First-principles data

With r2SCAN meta-GGA, we obtain for orthorhombic GaAl3SbAs3 (space group Pmm2) a highest zone-centre vibration of the computed cell of 373.5 cm⁻¹ and an energy of mixing from GaAl3As4 and GaAl3Sb4 in the Pmm2 structure of 13.66 meV/atom. Calculations on orthorhombic LiAgGeO3 (space group P2_12_12_1) with HSE06 hybrid DFT yield a highest zone-centre vibration of the computed cell of 832.6 cm⁻¹. With SevenNet-0 (machine-learned potential), we obtain for tetragonal Y5In (space group P4/mmm) a highest zone-centre vibration of the computed cell of 116.3 cm⁻¹. Calculations on monoclinic indium tribromide (space group C2/m) with rVV10 yield a highest zone-centre vibration of the computed cell of 189.9 cm⁻¹. With PET-OMat-S (machine-learned potential), we obtain for CsRbLi2I4 (space group Imm2) a highest zone-centre vibration of the computed cell of 306.7 cm⁻¹ and an energy of mixing from CsLiI2 and RbLiI2 in the Immm structure of 2.052 meV/atom. Calculations on tetragonal Ti3ZnIn2 (space group P4/mmm) with PET-OMat-S (machine-learned potential) yield a highest zone-centre vibration of the computed cell of 256.1 cm⁻¹. With HISS, we obtain for tetragonal MnZnO2 (space group P-4m2) a highest zone-centre vibration of the computed cell of 555.1 cm⁻¹, a largest spin moment on one atom of 4.297 μB and an energy of mixing from ZnO and MnO in the F-43m structure of -7.229 meV/atom. With r2SCAN meta-GGA, we obtain for triclinic MnPbF6 (space group P-1) (at the lattice parameters of MnSnF6) a highest zone-centre vibration of the computed cell of 611.1 cm⁻¹ and a largest spin moment on one atom of 2.572 μB. Calculations on orthorhombic In2Ga2NSb3 (space group Pmm2) with PET-OMat-S (machine-learned potential) yield a highest zone-centre vibration of the computed cell of 455.7 cm⁻¹. Calculations on monoclinic ZrTiSe2S2 (space group P2/m) with r2SCAN+D3(BJ) yield a highest zone-centre vibration of the computed cell of 338.6 cm⁻¹. Calculations on orthorhombic Li3BrCl2 (space group Imm2) with r2SCAN meta-GGA yield a highest zone-centre vibration of the computed cell of 381.3 cm⁻¹. Calculations on Si6Ge5C (space group P31m) with HSE06 hybrid DFT yield a highest zone-centre vibration of the computed cell of 696.8 cm⁻¹ and an energy of mixing from SiC and SiGe in the P63mc structure of 121.8 meV/atom. Calculations on rhombohedral discandium carbide (space group R-3m) with PET-MAD-S 1.6 (machine-learned potential) yield a highest zone-centre vibration of the computed cell of 540.5 cm⁻¹. Calculations on tetragonal Cs2O8IBr (space group I-4m2) with r2SCAN meta-GGA yield a highest zone-centre vibration of the computed cell of 891.0 cm⁻¹. With r2SCAN meta-GGA, we obtain for cubic ordered Sr0.25Ca0.75F2 (space group Pm-3m) a highest zone-centre vibration of the computed cell of 398.4 cm⁻¹ and an energy of mixing from CaF2 and SrF2 in the Fm-3m structure of 13.06 meV/atom. With EAM (force field), we obtain for trigonal PtAu2 (space group P-3m1) a highest zone-centre vibration of the computed cell of 137.9 cm⁻¹. Calculations on tetragonal Rb2CaBr2I2 (space group I4/mmm) with HSE06 hybrid DFT yield a highest zone-centre vibration of the computed cell of 213.4 cm⁻¹. With GGA-PBEsol, we obtain for tetragonal K2Na2OSe (space group P4mm) a highest zone-centre vibration of the computed cell of 281.6 cm⁻¹. With PET-MAD-S 1.6 (machine-learned potential), we obtain for orthorhombic Ba2PdO3 (space group Immm) a highest zone-centre vibration of the computed cell of 599.8 cm⁻¹. With HSE06 hybrid DFT, we obtain for monoclinic MgCd3STe3 (space group Pm) a highest zone-centre vibration of the computed cell of 304.8 cm⁻¹. Calculations on tetragonal KF2 (space group I4/mmm) with GGA-PBEsol yield a highest zone-centre vibration of the computed cell of 430.4 cm⁻¹. Calculations on triclinic Ba4Ra2As3I3 (space group P-1) with r2SCAN meta-GGA yield a highest zone-centre vibration of the computed cell of 135.1 cm⁻¹ and an energy of mixing from Ra2AsI and Ba2AsI in the R-3m structure of 2.753 meV/atom. Calculations on monoclinic Cu2In2S3O (space group Cm) with HSE06 hybrid DFT yield a highest zone-centre vibration of the computed cell of 513.2 cm⁻¹ and an energy of mixing from CuInO2 and CuInS2 in the R-3m structure of 88.20 meV/atom. Calculations on ZnCdAl3GaO8 (space group P-1) with GGA-PBEsol yield a highest zone-centre vibration of the computed cell of 712.3 cm⁻¹ and an energy of mixing from ZnCdGa4O8 and ZnCdAl4O8 in the C2/m structure of 10.55 meV/atom.